Relaxed structures from a DFT study of these cases:
- a layer of atomic N on the stepped Ir(211) surface; 9.6 N atoms/nm²
- subsurface interstitial N under the stepped Ir(211) surface
- inward diffusion of N at the stepped Ir(211) surface
- outward diffusion of N at the stepped Ir(211) surface
- the transition state for diffusion of N into the stepped Ir(211) surface

They can include metastable forms, forms that only their symmetry keeps from distorting, and reference structures, such as a clean host or a free molecule. Many lattices were held, and may come from another functional. Learned potentials proposed many of the starting structures, and made any amorphous part.

A slab (56 Ir and 7 N atoms), relaxed in rev-vdW-DF2 with the first 16 atoms held:
63
Lattice="8.6346 0 0 -1.7269 8.4602 0 0 0 23.7" pbc="T T F"
Ir 4.317 1.762 5.5
Ir 6.044 3.878 5.5
Ir -0.864 5.993 5.5
Ir 0.864 8.108 5.5
Ir 6.908 1.41 6.288
Ir 0 3.525 6.288
Ir 1.727 5.64 6.288
Ir 3.454 7.755 6.288
Ir 0.864 1.058 7.076
Ir 2.59 3.173 7.076
Ir 4.317 5.288 7.076
Ir 6.044 7.403 7.076
Ir 3.454 0.705 7.865
Ir 5.181 2.82 7.865
Ir 6.908 4.935 7.865
Ir 0 7.05 7.865
Ir 6.067 0.341 8.634
Ir 7.794 2.451 8.632
Ir 0.879 4.563 8.627
Ir 2.609 6.683 8.629
Ir 1.735 2.111 9.426
Ir 3.471 4.221 9.427
Ir 5.197 6.332 9.424
Ir -1.715 8.448 9.429
Ir 4.321 1.761 10.192
Ir 6.048 3.874 10.203
Ir -0.862 5.988 10.203
Ir 0.87 8.106 10.2
Ir 6.909 1.402 10.979
Ir 0.004 3.526 10.997
Ir 1.729 5.637 10.953
Ir 3.455 7.753 10.954
Ir 0.862 1.054 11.763
Ir 2.6 3.177 11.768
Ir 4.322 5.287 11.786
Ir 6.043 7.396 11.79
Ir 5.2 2.799 12.523
Ir 6.924 4.92 12.543
Ir 0.007 7.042 12.529
Ir 3.443 0.7 12.571
Ir 6.052 0.34 13.346
Ir 0.862 4.595 13.345
Ir 2.602 6.688 13.303
Ir 7.771 2.462 13.38
Ir 1.723 2.126 14.083
Ir 8.601 0.044 14.16
Ir 3.423 4.252 14.167
Ir 5.136 6.355 14.219
Ir 4.32 1.75 14.894
Ir 0.845 8.168 14.928
Ir 6.078 3.843 14.97
Ir -0.87 5.972 14.974
N 4.262 3.439 15.794
Ir 0.241 3.473 15.823
Ir 1.749 5.587 15.811
N 6.005 5.633 15.839
N -0.895 7.805 15.792
Ir 3.416 7.77 15.767
Ir 7.109 1.45 15.892
N 1.707 7.373 16.571
N 6.369 0.023 16.878
N 1.588 4.199 16.989
N -0.382 2.22 17.099

A slab (56 Ir and 7 N atoms), relaxed in rev-vdW-DF2 with the first 16 atoms held:
63
Lattice="8.6346 0 0 -1.7269 8.4602 0 0 0 23.7" pbc="T T F"
Ir 4.317 1.762 5.5
Ir 6.044 3.878 5.5
Ir -0.864 5.993 5.5
Ir 0.864 8.108 5.5
Ir 6.908 1.41 6.288
Ir 0 3.525 6.288
Ir 1.727 5.64 6.288
Ir 3.454 7.755 6.288
Ir 0.864 1.058 7.076
Ir 2.59 3.173 7.076
Ir 4.317 5.288 7.076
Ir 6.044 7.403 7.076
Ir 3.454 0.705 7.865
Ir 5.181 2.82 7.865
Ir 6.908 4.935 7.865
Ir 0 7.05 7.865
Ir 6.065 0.342 8.63
Ir 7.796 2.454 8.626
Ir 0.881 4.561 8.626
Ir 2.605 6.68 8.63
Ir 1.734 2.109 9.425
Ir 3.469 4.222 9.427
Ir 5.197 6.332 9.419
Ir -1.716 8.447 9.427
Ir 4.317 1.759 10.202
Ir 6.046 3.875 10.205
Ir -0.861 5.991 10.205
Ir 0.866 8.108 10.202
Ir 3.449 7.758 10.945
Ir 6.912 1.408 10.965
Ir 0.004 3.521 10.997
Ir 1.729 5.636 10.965
Ir 0.864 1.051 11.767
Ir 2.597 3.173 11.767
Ir 4.325 5.288 11.776
Ir 6.044 7.394 11.777
Ir 5.195 2.805 12.53
Ir 6.928 4.918 12.541
Ir 0.017 7.039 12.531
Ir 3.443 0.713 12.607
Ir 6.059 0.33 13.296
Ir 2.614 6.687 13.296
Ir 7.762 2.469 13.359
Ir 0.86 4.591 13.359
Ir 1.713 2.126 14.088
Ir 8.592 0.035 14.155
Ir 3.411 4.264 14.155
Ir 5.152 6.368 14.217
Ir 4.266 1.785 14.962
Ir 6.065 3.875 14.978
Ir -0.857 5.972 14.979
Ir 0.83 8.153 14.963
Ir 3.439 7.766 15.663
Ir 6.972 1.419 15.814
N 4.25 3.558 15.797
Ir 1.732 5.575 15.815
N -0.911 7.814 15.797
Ir 0.226 3.342 15.869
N 6.018 5.66 15.851
N 5.242 1.055 16.571
N 1.74 7.343 16.572
N -0.362 1.931 16.994
N 1.493 4.197 16.994

A slab (56 Ir and 7 N atoms), relaxed in rev-vdW-DF2 with the first 16 atoms held:
63
Lattice="8.6346 0 0 -1.7269 8.4602 0 0 0 23.7" pbc="T T F"
Ir 4.317 1.762 5.5
Ir 6.044 3.878 5.5
Ir -0.864 5.993 5.5
Ir 0.864 8.108 5.5
Ir 6.908 1.41 6.288
Ir 0 3.525 6.288
Ir 1.727 5.64 6.288
Ir 3.454 7.755 6.288
Ir 0.864 1.058 7.076
Ir 2.59 3.173 7.076
Ir 4.317 5.288 7.076
Ir 6.044 7.403 7.076
Ir 3.454 0.705 7.865
Ir 5.181 2.82 7.865
Ir 6.908 4.935 7.865
Ir 0 7.05 7.865
Ir 6.058 0.339 8.63
Ir 7.79 2.455 8.627
Ir 0.882 4.568 8.633
Ir 2.609 6.68 8.626
Ir 1.738 2.107 9.416
Ir 3.462 4.221 9.443
Ir 5.19 6.337 9.42
Ir -1.713 8.455 9.397
Ir 4.316 1.767 10.21
Ir 6.043 3.874 10.21
Ir -0.872 5.993 10.202
Ir 0.866 8.111 10.21
Ir 6.906 1.404 10.973
Ir 0.002 3.53 10.977
Ir 1.723 5.631 10.97
Ir 3.457 7.758 10.971
Ir 6.068 7.393 11.747
Ir 0.871 1.049 11.757
Ir 2.591 3.168 11.785
Ir 4.312 5.293 11.772
Ir 0.011 7.04 12.529
Ir 3.453 0.682 12.559
Ir 5.2 2.806 12.55
Ir 6.905 4.936 12.567
Ir 6.073 0.32 13.302
Ir 7.809 2.449 13.302
Ir 0.861 4.588 13.334
Ir 2.567 6.69 13.323
Ir 8.592 0.033 14.148
Ir 1.707 2.143 14.243
Ir 5.124 6.343 14.182
Ir 3.401 4.269 14.323
Ir 4.306 1.75 14.88
Ir -0.892 6.009 14.916
Ir 6.039 3.927 14.992
Ir 0.82 8.153 14.962
N 2.95 2.791 15.699
N 4.648 5.126 15.689
Ir 6.905 1.367 15.762
Ir -0.027 3.494 15.778
Ir 1.694 5.683 15.848
N -0.955 7.711 15.798
Ir 3.473 7.797 15.79
N 6.884 3.122 16.606
N 1.735 7.463 16.611
N 1.204 4.273 16.935
N 4.846 8.385 16.899

A slab (56 Ir and 7 N atoms), relaxed in rev-vdW-DF2 with the first 16 atoms held:
63
Lattice="8.6346 0 0 -1.7269 8.4602 0 0 0 23.7" pbc="T T F"
Ir 4.317 1.762 5.5
Ir 6.044 3.878 5.5
Ir -0.864 5.993 5.5
Ir 0.864 8.108 5.5
Ir 6.908 1.41 6.288
Ir 0 3.525 6.288
Ir 1.727 5.64 6.288
Ir 3.454 7.755 6.288
Ir 0.864 1.058 7.076
Ir 2.59 3.173 7.076
Ir 4.317 5.288 7.076
Ir 6.044 7.403 7.076
Ir 3.454 0.705 7.865
Ir 5.181 2.82 7.865
Ir 6.908 4.935 7.865
Ir 0 7.05 7.865
Ir 6.067 0.339 8.638
Ir 7.792 2.451 8.623
Ir 0.883 4.563 8.622
Ir 2.608 6.679 8.638
Ir 1.738 2.109 9.424
Ir 3.472 4.224 9.417
Ir 5.197 6.331 9.432
Ir -1.719 8.448 9.416
Ir 4.319 1.764 10.207
Ir 6.045 3.876 10.209
Ir -0.859 5.992 10.202
Ir 0.867 8.103 10.204
Ir 6.906 1.409 10.979
Ir 0.003 3.522 10.973
Ir 1.729 5.638 10.965
Ir 3.453 7.756 10.96
Ir 0.87 1.059 11.739
Ir 2.594 3.173 11.772
Ir 4.323 5.287 11.788
Ir 6.045 7.404 11.773
Ir 3.475 0.697 12.547
Ir 6.938 4.91 12.522
Ir 5.193 2.806 12.559
Ir 0.005 7.057 12.574
Ir 6.054 0.344 13.341
Ir 0.861 4.574 13.343
Ir 2.607 6.692 13.32
Ir 7.766 2.455 13.373
Ir 0.003 0.027 14.101
Ir 1.691 2.134 14.07
Ir 3.406 4.279 14.162
Ir 5.167 6.396 14.213
Ir 6.082 3.896 14.928
Ir -0.842 5.984 14.87
Ir 0.778 8.061 14.974
Ir 4.353 1.812 15.087
Ir 3.458 7.736 15.726
N 2.461 1.435 15.79
Ir 7.071 1.466 15.795
N 4.301 3.651 15.81
Ir 1.622 5.465 15.769
N 6.168 5.692 15.825
N 1.739 7.222 16.531
N 5.342 0.98 16.629
Ir 0.851 2.345 16.578
N 1.342 4.075 16.909
N 7.955 1.773 17.425

A slab (56 Ir and 7 N atoms), relaxed in rev-vdW-DF2 with the first 16 atoms held:
63
Lattice="8.6346 0 0 -1.7269 8.4602 0 0 0 23.7" pbc="T T F"
Ir 4.317 1.762 5.5
Ir 6.044 3.878 5.5
Ir -0.864 5.993 5.5
Ir 0.864 8.108 5.5
Ir 6.908 1.41 6.288
Ir 0 3.525 6.288
Ir 1.727 5.64 6.288
Ir 3.454 7.755 6.288
Ir 0.864 1.058 7.076
Ir 2.59 3.173 7.076
Ir 4.317 5.288 7.076
Ir 6.044 7.403 7.076
Ir 3.454 0.705 7.865
Ir 5.181 2.82 7.865
Ir 6.908 4.935 7.865
Ir 0 7.05 7.865
Ir 6.068 0.342 8.634
Ir 7.793 2.448 8.63
Ir 0.88 4.564 8.626
Ir 2.612 6.683 8.629
Ir 1.742 2.103 9.428
Ir 3.474 4.214 9.421
Ir 5.201 6.329 9.423
Ir -1.714 8.447 9.429
Ir 4.325 1.756 10.214
Ir 6.054 3.869 10.197
Ir -0.859 5.992 10.208
Ir 0.874 8.101 10.201
Ir 1.73 5.636 10.949
Ir 6.908 1.402 10.989
Ir 0.012 3.519 10.982
Ir 3.456 7.753 10.952
Ir 0.864 1.058 11.762
Ir 2.597 3.174 11.763
Ir 4.321 5.288 11.774
Ir 6.041 7.394 11.784
Ir 6.927 4.909 12.515
Ir 3.467 0.706 12.585
Ir 5.18 2.813 12.59
Ir 0.001 7.046 12.559
Ir 6.056 0.336 13.349
Ir 0.875 4.576 13.336
Ir 2.614 6.685 13.298
Ir 7.793 2.449 13.36
Ir 0.021 0.018 14.119
Ir 1.745 2.101 14.115
Ir 3.456 4.23 14.092
Ir 5.148 6.355 14.175
Ir 6.071 3.837 14.906
Ir -0.848 5.997 14.913
Ir 0.788 8.146 14.871
Ir 4.319 1.83 15.003
Ir 3.425 7.721 15.734
Ir 7.103 1.419 15.829
Ir 0.251 3.447 15.832
Ir 1.749 5.584 15.758
N 6.1 5.58 15.771
N 1.638 7.415 16.467
N 4.684 8.427 16.827
N 3.914 2.113 16.886
N 1.663 4.17 16.913
N 7.993 2.401 17.117
N 3.714 2.246 17.986

A slab (56 Ir and 7 N atoms), relaxed in rev-vdW-DF2 with the first 16 atoms held:
63
Lattice="8.6346 0 0 -1.7269 8.4602 0 0 0 23.7" pbc="T T F"
Ir 4.317 1.762 5.5
Ir 6.044 3.878 5.5
Ir -0.864 5.993 5.5
Ir 0.864 8.108 5.5
Ir 6.908 1.41 6.288
Ir 0 3.525 6.288
Ir 1.727 5.64 6.288
Ir 3.454 7.755 6.288
Ir 0.864 1.058 7.076
Ir 2.59 3.173 7.076
Ir 4.317 5.288 7.076
Ir 6.044 7.403 7.076
Ir 3.454 0.705 7.865
Ir 5.181 2.82 7.865
Ir 6.908 4.935 7.865
Ir 0 7.05 7.865
Ir 6.064 0.338 8.627
Ir 7.795 2.451 8.615
Ir 0.883 4.564 8.627
Ir 2.609 6.68 8.642
Ir 1.74 2.113 9.422
Ir 3.474 4.22 9.43
Ir 5.197 6.329 9.429
Ir -1.721 8.448 9.421
Ir 4.316 1.757 10.208
Ir 6.046 3.877 10.202
Ir -0.859 6 10.199
Ir 0.872 8.102 10.197
Ir 6.91 1.403 10.962
Ir 0.011 3.525 10.963
Ir 1.727 5.634 10.975
Ir 3.456 7.761 10.968
Ir 0.885 1.044 11.724
Ir 2.594 3.168 11.79
Ir 4.324 5.29 11.792
Ir 6.04 7.397 11.784
Ir 5.195 2.804 12.537
Ir 6.94 4.921 12.525
Ir 3.468 0.711 12.594
Ir 0.003 7.053 12.554
Ir 6.055 0.343 13.331
Ir 7.727 2.523 13.275
Ir 2.628 6.666 13.327
Ir 0.881 4.581 13.364
Ir 1.776 2.106 14.164
Ir 3.42 4.244 14.185
Ir 5.163 6.378 14.225
Ir -1.709 8.399 14.18
N -0.082 1.789 14.898
Ir -0.821 5.975 14.889
Ir 0.823 8.083 14.921
Ir 4.301 1.759 14.99
Ir 6.089 3.835 15.008
Ir 3.441 7.756 15.709
N 4.28 3.546 15.817
Ir 1.675 5.55 15.799
N 6.182 5.641 15.814
Ir 6.949 1.354 16.198
Ir 0.538 2.9 16.521
N 1.651 7.353 16.512
N 5.148 1.024 16.667
N 1.479 4.306 17.146
N 8.236 1.633 17.525

A slab (56 Ir and 7 N atoms), relaxed in rev-vdW-DF2 with the first 16 atoms held:
63
Lattice="8.6346 0 0 -1.7269 8.4602 0 0 0 23.7" pbc="T T F"
Ir 4.317 1.762 5.5
Ir 6.044 3.878 5.5
Ir -0.864 5.993 5.5
Ir 0.864 8.108 5.5
Ir 6.908 1.41 6.288
Ir 0 3.525 6.288
Ir 1.727 5.64 6.288
Ir 3.454 7.755 6.288
Ir 0.864 1.058 7.076
Ir 2.59 3.173 7.076
Ir 4.317 5.288 7.076
Ir 6.044 7.403 7.076
Ir 3.454 0.705 7.865
Ir 5.181 2.82 7.865
Ir 6.908 4.935 7.865
Ir 0 7.05 7.865
Ir 6.064 0.337 8.633
Ir 7.789 2.446 8.626
Ir 0.882 4.56 8.636
Ir 2.611 6.682 8.64
Ir 1.743 2.108 9.421
Ir 3.477 4.219 9.421
Ir 5.193 6.337 9.421
Ir -1.712 8.449 9.425
Ir 4.322 1.759 10.208
Ir 6.047 3.877 10.198
Ir -0.854 5.997 10.198
Ir 0.871 8.106 10.198
Ir 6.907 1.401 10.99
Ir 0.004 3.517 10.972
Ir 1.732 5.641 10.966
Ir 3.455 7.767 10.981
Ir 0.855 1.047 11.752
Ir 2.606 3.191 11.755
Ir 4.325 5.288 11.793
Ir 6.051 7.388 11.771
Ir 6.936 4.91 12.508
Ir 3.489 0.722 12.589
Ir 5.187 2.814 12.56
Ir 0.017 7.054 12.551
Ir 7.752 2.451 13.349
Ir 0.863 4.588 13.321
Ir 2.615 6.687 13.315
Ir 6.079 0.338 13.36
Ir 1.644 2.189 14.06
Ir -1.665 8.439 14.086
Ir 3.42 4.226 14.159
Ir 5.175 6.362 14.189
N 3.189 1.148 14.609
Ir -0.879 5.954 14.873
Ir 6.099 3.847 14.95
Ir 0.864 7.83 15.148
Ir 4.91 1.592 15.477
N 4.313 3.426 15.731
Ir 1.571 5.283 15.819
N 6.119 5.659 15.827
Ir 3.404 7.39 15.814
Ir 0.003 3.004 15.92
Ir 7.324 0.74 16.164
N 1.668 7.013 16.725
N 5.561 0.48 16.931
N 0.011 1.518 17.119
N 1.095 4.064 17.07

A slab (56 Ir and 7 N atoms), relaxed in rev-vdW-DF2 with the first 16 atoms held:
63
Lattice="8.6346 0 0 -1.7269 8.4602 0 0 0 23.7" pbc="T T F"
Ir 4.317 1.762 5.5
Ir 6.044 3.878 5.5
Ir -0.864 5.993 5.5
Ir 0.864 8.108 5.5
Ir 6.908 1.41 6.288
Ir 0 3.525 6.288
Ir 1.727 5.64 6.288
Ir 3.454 7.755 6.288
Ir 0.864 1.058 7.076
Ir 2.59 3.173 7.076
Ir 4.317 5.288 7.076
Ir 6.044 7.403 7.076
Ir 3.454 0.705 7.865
Ir 5.181 2.82 7.865
Ir 6.908 4.935 7.865
Ir 0 7.05 7.865
Ir 6.049 0.326 8.601
Ir 7.802 2.465 8.596
Ir 0.88 4.566 8.63
Ir 2.601 6.682 8.64
Ir 1.73 2.116 9.442
Ir 3.466 4.225 9.427
Ir 5.192 6.339 9.432
Ir -1.693 8.432 9.417
Ir 4.315 1.771 10.222
Ir 6.035 3.889 10.221
Ir -0.865 5.991 10.214
Ir 0.876 8.118 10.208
Ir 6.975 1.381 10.801
Ir -0.009 3.527 11.003
Ir 1.714 5.64 10.981
Ir 3.45 7.769 10.964
Ir 0.871 1.069 11.783
Ir 2.557 3.184 11.782
Ir 4.306 5.332 11.782
Ir 6.043 7.399 11.795
Ir 3.483 0.705 12.602
N 6.556 1.804 12.638
Ir 5.021 2.973 12.614
Ir 6.934 4.926 12.566
Ir 0.011 7.064 12.563
Ir 2.592 6.647 13.333
Ir 0.876 4.606 13.391
Ir 6.013 0.146 13.483
Ir 7.952 2.591 13.706
Ir -1.701 8.451 14.139
Ir 1.792 2.059 14.158
Ir 3.381 4.268 14.267
Ir 5.151 6.328 14.293
Ir -0.887 6.01 14.908
Ir 0.773 8.103 14.939
Ir 4.292 1.762 15.076
Ir 6.042 3.868 15.09
Ir 1.582 5.536 15.836
Ir 3.366 7.685 15.767
Ir 6.949 1.256 15.889
N 4.223 3.541 15.9
N 6.154 5.668 15.92
Ir 0.424 2.865 16.197
N 1.558 7.33 16.546
N 5.205 0.95 16.685
N 1.415 4.166 17.034
N -0.25 1.395 17.079

A slab (56 Ir and 7 N atoms), relaxed in rev-vdW-DF2 with the first 16 atoms held:
63
Lattice="8.6346 0 0 -1.7269 8.4602 0 0 0 23.7" pbc="T T F"
Ir 4.317 1.762 5.5
Ir 6.044 3.878 5.5
Ir -0.864 5.993 5.5
Ir 0.864 8.108 5.5
Ir 6.908 1.41 6.288
Ir 0 3.525 6.288
Ir 1.727 5.64 6.288
Ir 3.454 7.755 6.288
Ir 0.864 1.058 7.076
Ir 2.59 3.173 7.076
Ir 4.317 5.288 7.076
Ir 6.044 7.403 7.076
Ir 3.454 0.705 7.865
Ir 5.181 2.82 7.865
Ir 6.908 4.935 7.865
Ir 0 7.05 7.865
Ir 6.06 0.326 8.608
Ir 7.785 2.459 8.628
Ir 0.898 4.571 8.601
Ir 2.625 6.668 8.628
Ir 1.735 2.106 9.434
Ir 3.473 4.213 9.432
Ir 5.206 6.335 9.432
Ir -1.713 8.457 9.428
Ir 4.298 1.761 10.213
Ir 6.042 3.88 10.231
Ir -0.865 6.019 10.208
Ir 0.894 8.087 10.185
Ir 6.774 1.341 10.937
Ir 0.051 3.681 10.928
Ir 1.759 5.648 10.973
Ir 3.453 7.733 10.967
Ir 1.022 0.935 11.799
Ir 2.614 3.177 11.809
Ir 4.331 5.284 11.803
Ir 6.042 7.388 11.804
N 8.174 2.156 12.011
Ir 3.503 0.704 12.615
Ir 5.215 2.807 12.597
Ir 6.937 4.905 12.577
Ir 0.029 7.01 12.576
Ir 2.634 6.667 13.329
Ir 6.065 0.33 13.368
Ir 0.88 4.569 13.408
Ir 7.721 2.569 13.858
Ir 0.013 0 14.161
Ir 1.741 2.071 14.173
Ir 3.398 4.244 14.23
Ir 5.153 6.404 14.263
Ir -0.876 6.011 14.913
Ir 0.771 8.11 14.928
Ir 4.281 1.779 15.029
Ir 5.96 3.95 15.137
Ir 3.361 7.715 15.714
Ir 1.626 5.562 15.807
N 4.168 3.541 15.915
N 6.139 5.764 15.915
Ir 6.904 1.234 15.986
Ir 0.358 2.909 16.225
N 1.552 7.359 16.531
N 5.134 0.96 16.681
N 1.437 4.177 16.98
N -0.283 1.437 17.14

A slab (56 Ir and 7 N atoms), relaxed in rev-vdW-DF2 with the first 16 atoms held:
63
Lattice="8.6346 0 0 -1.7269 8.4602 0 0 0 23.7" pbc="T T F"
Ir 4.317 1.762 5.5
Ir 6.044 3.878 5.5
Ir -0.864 5.993 5.5
Ir 0.864 8.108 5.5
Ir 6.908 1.41 6.288
Ir 0 3.525 6.288
Ir 1.727 5.64 6.288
Ir 3.454 7.755 6.288
Ir 0.864 1.058 7.076
Ir 2.59 3.173 7.076
Ir 4.317 5.288 7.076
Ir 6.044 7.403 7.076
Ir 3.454 0.705 7.865
Ir 5.181 2.82 7.865
Ir 6.908 4.935 7.865
Ir 0 7.05 7.865
Ir 6.06 0.342 8.636
Ir 7.78 2.439 8.593
Ir 0.892 4.578 8.592
Ir 2.604 6.685 8.64
Ir 0.005 0 9.438
Ir 1.764 2.087 9.419
Ir 3.462 4.222 9.435
Ir 5.192 6.336 9.423
Ir 4.318 1.765 10.22
Ir 6.033 3.886 10.218
Ir -0.871 6 10.215
Ir 0.86 8.105 10.213
Ir 0.051 3.481 10.79
Ir 6.905 1.429 10.994
Ir 1.714 5.64 10.979
Ir 3.447 7.762 10.971
Ir 0.862 1.063 11.792
Ir 2.589 3.185 11.815
Ir 4.284 5.289 11.776
Ir 6.031 7.439 11.767
Ir 3.461 0.717 12.609
Ir 5.196 2.8 12.576
N -0.416 3.847 12.623
Ir 6.732 5.075 12.603
Ir 0.021 7.046 12.581
Ir 6.041 0.304 13.338
Ir 2.658 6.702 13.325
Ir 7.709 2.288 13.624
Ir 1.047 4.66 13.576
Ir 1.747 2.069 14.175
Ir -1.694 8.414 14.156
Ir 3.481 4.265 14.261
Ir 5.166 6.391 14.364
Ir 0.78 8.115 14.946
Ir 4.293 1.799 15.029
Ir -0.848 6.018 14.977
Ir 6.083 3.876 15.112
Ir 3.381 7.764 15.716
Ir 6.978 1.258 15.946
N 4.285 3.562 15.92
Ir 1.682 5.59 15.923
N 6.179 5.686 15.966
Ir 0.33 3.068 16.084
N 1.596 7.412 16.566
N 5.197 1.017 16.657
N -0.26 1.609 17.09
N 1.347 4.244 17.106

A slab (56 Ir and 7 N atoms), relaxed in rev-vdW-DF2 with the first 16 atoms held:
63
Lattice="8.6346 0 0 -1.7269 8.4602 0 0 0 23.7" pbc="T T F"
Ir 4.317 1.762 5.5
Ir 6.044 3.878 5.5
Ir -0.864 5.993 5.5
Ir 0.864 8.108 5.5
Ir 6.908 1.41 6.288
Ir 0 3.525 6.288
Ir 1.727 5.64 6.288
Ir 3.454 7.755 6.288
Ir 0.864 1.058 7.076
Ir 2.59 3.173 7.076
Ir 4.317 5.288 7.076
Ir 6.044 7.403 7.076
Ir 3.454 0.705 7.865
Ir 5.181 2.82 7.865
Ir 6.908 4.935 7.865
Ir 0 7.05 7.865
Ir 6.08 0.327 8.63
Ir 7.787 2.435 8.599
Ir 0.875 4.567 8.627
Ir 2.62 6.688 8.609
Ir 1.738 2.112 9.436
Ir 3.462 4.212 9.428
Ir 5.195 6.321 9.434
Ir -1.713 8.448 9.431
Ir 4.343 1.734 10.195
Ir 6.018 3.88 10.21
Ir -0.865 5.996 10.22
Ir 0.857 8.121 10.203
Ir -0.147 3.437 10.927
Ir 1.768 5.784 10.93
Ir 6.908 1.373 10.983
Ir 3.471 7.756 10.963
Ir 0.883 1.04 11.78
Ir 2.751 3.049 11.816
Ir 4.335 5.283 11.819
Ir 6.048 7.388 11.798
N 1.249 4.246 11.997
Ir 3.478 0.682 12.621
Ir 5.244 2.79 12.566
Ir 6.939 4.907 12.576
Ir 0.01 7.025 12.61
Ir 6.077 0.321 13.332
Ir 2.628 6.687 13.346
Ir 7.782 2.441 13.416
Ir 0.751 4.598 13.839
Ir 0.022 0.02 14.136
Ir 1.742 2.073 14.171
Ir 3.389 4.283 14.241
Ir 5.152 6.393 14.271
Ir 4.315 1.812 14.992
Ir 6.1 3.921 15.004
Ir 0.795 8.145 14.954
Ir -0.897 6.12 15.068
Ir 3.422 7.798 15.711
Ir 7.011 1.395 15.809
N 4.303 3.579 15.827
N 6.087 5.703 15.924
Ir 1.742 5.693 16.004
Ir 0.575 3.198 16.223
N 5.281 1.082 16.599
N 1.639 7.522 16.606
N -0.266 1.761 16.983
N 1.766 4.247 17.162

A slab (56 Ir and 7 N atoms), relaxed in rev-vdW-DF2 with the first 16 atoms held:
63
Lattice="8.6346 0 0 -1.7269 8.4602 0 0 0 23.7" pbc="T T F"
Ir 4.317 1.762 5.5
Ir 6.044 3.878 5.5
Ir -0.864 5.993 5.5
Ir 0.864 8.108 5.5
Ir 6.908 1.41 6.288
Ir 0 3.525 6.288
Ir 1.727 5.64 6.288
Ir 3.454 7.755 6.288
Ir 0.864 1.058 7.076
Ir 2.59 3.173 7.076
Ir 4.317 5.288 7.076
Ir 6.044 7.403 7.076
Ir 3.454 0.705 7.865
Ir 5.181 2.82 7.865
Ir 6.908 4.935 7.865
Ir 0 7.05 7.865
Ir 6.062 0.339 8.621
Ir 7.793 2.449 8.626
Ir 0.884 4.562 8.628
Ir 2.609 6.681 8.62
Ir 1.735 2.111 9.433
Ir 3.472 4.22 9.422
Ir 5.2 6.329 9.42
Ir -1.719 8.45 9.421
Ir 4.317 1.754 10.205
Ir 6.048 3.878 10.212
Ir -0.86 5.991 10.206
Ir 0.875 8.105 10.197
Ir 3.469 7.743 10.935
Ir 6.913 1.411 10.977
Ir 0.003 3.525 10.989
Ir 1.73 5.635 10.961
Ir 0.873 1.062 11.755
Ir 2.59 3.176 11.781
Ir 4.325 5.284 11.784
Ir 6.049 7.401 11.772
Ir 5.182 2.803 12.538
Ir 6.921 4.924 12.548
Ir 0.004 7.062 12.542
Ir 3.488 0.69 12.556
Ir 6.061 0.307 13.323
Ir 2.638 6.678 13.302
Ir 7.643 2.406 13.396
Ir 0.891 4.706 13.388
Ir 0.027 0.001 14.107
Ir 1.885 1.98 14.182
Ir 3.431 4.266 14.184
Ir 5.16 6.393 14.223
N 0.401 3.174 14.521
Ir -0.853 6.054 14.916
Ir 0.813 8.085 14.938
Ir 4.332 1.787 15.006
Ir 6.043 3.892 14.995
Ir 3.434 7.769 15.682
Ir 6.983 1.309 15.834
N 4.263 3.573 15.842
Ir 1.686 5.602 15.799
N 6.159 5.69 15.841
Ir 0.543 2.655 16.421
N 1.66 7.374 16.544
N 5.219 1.016 16.634
N 1.452 4.179 16.923
N 8.153 1.4 17.291

A slab (56 Ir and 7 N atoms), relaxed in rev-vdW-DF2 with the first 16 atoms held:
63
Lattice="8.6346 0 0 -1.7269 8.4602 0 0 0 23.7" pbc="T T F"
Ir 4.317 1.762 5.5
Ir 6.044 3.878 5.5
Ir -0.864 5.993 5.5
Ir 0.864 8.108 5.5
Ir 6.908 1.41 6.288
Ir 0 3.525 6.288
Ir 1.727 5.64 6.288
Ir 3.454 7.755 6.288
Ir 0.864 1.058 7.076
Ir 2.59 3.173 7.076
Ir 4.317 5.288 7.076
Ir 6.044 7.403 7.076
Ir 3.454 0.705 7.865
Ir 5.181 2.82 7.865
Ir 6.908 4.935 7.865
Ir 0 7.05 7.865
Ir 6.063 0.333 8.615
Ir 7.793 2.449 8.625
Ir 0.886 4.562 8.63
Ir 2.609 6.675 8.629
Ir 1.74 2.108 9.425
Ir 3.471 4.22 9.424
Ir 5.196 6.332 9.422
Ir -1.719 8.449 9.421
Ir 4.316 1.759 10.208
Ir 6.044 3.878 10.206
Ir -0.859 5.994 10.203
Ir 0.87 8.105 10.198
Ir 6.912 1.408 10.972
Ir 0.008 3.517 10.973
Ir 1.724 5.628 10.978
Ir 3.453 7.757 10.96
Ir 0.862 1.06 11.758
Ir 2.594 3.185 11.793
Ir 4.328 5.286 11.788
Ir 6.045 7.396 11.775
Ir 5.195 2.798 12.524
Ir 6.919 4.934 12.504
Ir 0.014 7.062 12.531
Ir 3.478 0.709 12.574
Ir 6.078 0.333 13.315
Ir 2.619 6.668 13.305
Ir 7.779 2.451 13.382
Ir 0.873 4.581 13.417
Ir 1.763 2.058 14.123
Ir -1.694 8.441 14.112
Ir 3.447 4.261 14.204
Ir 5.158 6.392 14.219
N -0.418 3.756 14.889
Ir -0.827 6.062 14.921
Ir 0.803 8.137 14.908
Ir 4.303 1.795 14.975
Ir 6.101 3.876 15.048
Ir 3.428 7.779 15.66
N 4.288 3.577 15.838
Ir 1.718 5.629 15.805
N 6.139 5.752 15.84
Ir 7.015 1.247 15.866
Ir 0.541 2.761 16.317
N 1.647 7.414 16.518
N 5.236 1.036 16.598
N 1.488 4.228 16.957
N -0.254 1.303 17.128
